DFT results

Compound	Case	Theory	Remark	Result
rock salt Al0.67Sc0.33N with O on 6.25% of the anion sites and compensating vacancies on 2.08% of the cation sites	stress-free, one quasi-random Al31Sc16N45O3 cell	r²SCAN+rVV10	this method missed its lab check	energy relative to the wurtzite phase 91.0 meV per formula unit
interstitial oxygen in amorphous indium gallium oxide (In:Ga = 2:1)	at a site where it rests at charge 0 as a peroxide ion, with O bonded to Ga at 2.02 Å, Ga at 2.02 Å, In at 2.30 Å, and O bonded to In at 2.20 Å, In at 2.21 Å	DFT-HSE06	a learned potential made the glass; not checked against measurements, and a related check on crystals missed; the RPA puts such levels lower in energy; one site in one model	transition level below conduction band (0/-2) 0.72 eV
β-phase Si3N4(0001) covered by 6.0 OH and 6.0 NH per nm²	reaction O-H* + Mo(MeCp)(CO)2(NO) → O-Mo(CO)2(NO)* + MeCpH (Mo(MeCp)(CO)2(NO) = dicarbonyl(methylcyclopentadienyl)(nitrosyl)molybdenum), 1.50 nm² supercell	ωB97M-V//r²SCAN+rVV10	r2SCAN+rVV10 missed its lab check on barriers; a higher saddle may lie on the way; an unconfirmed saddle; the slab has a lower form	activation barrier (from the adsorbed state) 1.85 eV; transition-state energy (relative to the separated reactants) 0.97 eV
reaction Rh(cod)Cp(g) + 35/2 H2(g) → Rh(s) + 13 CH4(g)	cod: 1,5-cyclooctadiene	rev-vdW-DF2	this method missed its lab check, putting depositions too far uphill	electronic reaction energy -13.93 eV; reaction free energy with each gas at 1 bar (200 °C) -9.24 eV; reaction free energy with each gas at 1 bar (300 °C) -8.79 eV; reaction free energy with each gas at 1 bar (400 °C) -8.28 eV
the aqueous cleavage of the Si-O bond of Si(OSi(OH)3)2F-OSi(OH)3 (a cluster model of SiO2) by water	3 further explicit waters, in pure water, associative path	ωB97M-V/SMD//B3LYP-D4	this method missed its lab check	gas-phase electronic part of the Gibbs energy barrier at 25 °C 102.4 kJ/mol; continuum solvation part of the Gibbs energy barrier at 25 °C -41.2 kJ/mol; zero-point part of the Gibbs energy barrier at 25 °C -5.7 kJ/mol; thermal enthalpy part of the Gibbs energy barrier at 25 °C -3.7 kJ/mol; entropic (-TΔS) part of the Gibbs energy barrier at 25 °C 7.9 kJ/mol
α-cristobalite SiO2(101) surface with 4.9 single silanols/nm²	etch step (*O)3Zr(OH) + HCl(g) → (*O)3ZrCl + H2O(g) (HCl replacing OH; Zr in place of the reacting Si atom), 1.63 nm² surface cell	HSE06-D3(BJ)//r²SCAN+rVV10 with a ωB97M-V cluster correction	r2SCAN+rVV10 missed its lab check on barriers; a higher saddle may lie on the way; the saddle covers only a later part of the step; the saddle covers only part of the step; the saddle may be that of another motion	reverse barrier (from the adsorbed products) 0.08 eV
Al-terminated C2/m Al8Mo3(100) with a flat, clean surface	cut with its top layer 0.37 Å above the next (Al) layer, termination variant 1, primitive surface cell, cell with β = 101°	DFT-r2SCAN	not checked against measurements	fraction of electrons reflected into another band 0.03
surface reaction MoO(OH)Cl(ads) → Mo(OH)Cl(ads) + O(ads) on the Mo/N-terminated (001) plane of β-Mo2N	-	RPBE//rev-vdW-DF2	this method puts whole depositions too far uphill	reaction energy (each species adsorbed separately) 0.74 eV